Zn5CdS4Te2 (R3)
functional: vdW-DF-cx
electron band mass: 0.15 m0

Cu6WTi2 (P6/mmm), at 4.5 gigapascals
functional: r²SCAN
cell volume per atom: 12.6 A^3/atom

Bi4SnTe4 (C2/m)
functional: PET-OMat-S (machine-learned potential)
cell volume per atom: 35.8 A^3/atom

SnAl2Te (I-42d)
functional: r²SCAN
K_0: 47 GPa

Mg4Na2KCsP4 (I4mm)
functional: PBE0
calculated lowest direct bandgap: 2.605 eV

SrGeH6 (R-3m)
functional: RPA@r2SCAN
formation energy from the elements: -0.04 eV atom⁻¹

Ru8Pt (I4/mmm), using the PtNi8 cell parameters
functional: HSE06
density of electronic states g(E) within roughly 0.2 eV on either side of the Fermi level: 0.638 states/eV per atom

CuBa2Si2O7 (P-421m), at 2 gigapascals
functional: r²SCAN
magnetization M: 0.08 μB/atom

CuCoIrW (F-43m), at 2 gigapascals
functional: r²SCAN
density of electronic states g(E) within roughly 0.2 eV on either side of the Fermi level: 0.549 states/eV per atom
avg. Fermi velocity v_F: 3.139 10⁵ m/s
spin polarization P close to the Fermi level: 64.60 %
largest on-site spin moment: 1.389 Bohr magnetons

Ni5CuCo6 (Immm)
functional: EAM (force field)
isotropic shear modulus μ (Hill approximation): 72.13 GPa
modulus of elasticity (Hill average): 190.4 GPa
Poisson's ratio (Voigt–Reuss–Hill average): 0.320
longitudinal acoustic velocity (polycrystalline average): 5.544 km/s
transverse elastic wave velocity in the polycrystal: 2.853 km/s
Debye temperature (elastic): 426.4 K

Ni3PtFe2Co4 (P4mm)
functional: r²SCAN
formation energy from the elements: -0.08 eV atom⁻¹

ordered ScSe0.2S0.8 (R-3m)
functional: HSE06
calculated band-gap energy: 0.00 eV

Zn2TlRbP2 (P-3m1)
functional: LDA
isotropic shear modulus μ (Hill approximation): 29.44 GPa
modulus of elasticity (Hill average): 73.75 GPa
c11: 124.7 GPa
c12: 45.30 GPa
c13: 21.11 GPa

Mg2BaP2 (I4/mmm)
functional: RPA@r2SCAN
formation energy from the elements: -1.11 eV atom⁻¹

In2Ir (Fddd), -1.5% [100] uniaxial strain
functional: r²SCAN
mean lateral strain ε_lat: 0.515 %

NbGeC2 (P3m1)
functional: PBEsol
cell volume per atom: 13.0 A^3/atom